Calculations on the reaction WO2Cl2* + H* → WO2Cl* + HCl* on Si-terminated tetragonal WSi2(112) with rev-vdW-DF2 yield a W–Cl distance in the transition state, breaking bond of 2.68 angstrom, a Cl-H bond length in the transition state (forming bond) of 1.46 angstrom, an absolute value of the transition-state imaginary frequency, frozen slab of 191 cm⁻¹, a Bader charge on the adsorbate in the transition state (net) of -1.63 e and a ZPE(TS) − ZPE(reactant state) of -0.09 eV.